Formula; System; Method; Remark; Zinc-67 quadrupolar coupling C_Q [MHz]; Electric field gradient asymmetry parameter
non-crystalline InGaZnO₄; "Zn atom (bonded to 4 O and 1 H; to 4 O without the defect; 1.77 Å from the defect) at interstitial H (charge -1; as H on metal; nearest metals Zn at 1.6 Å, Zn at 1.8 Å, In at 2.7 Å, In at 2.7 Å and Zn at 3.2 Å)"; r2SCAN; "such values missed their lab check; a learned potential made the glass; usually not the lowest form at this charge; includes a lasting rearrangement of the glass"; -13.0; 0.30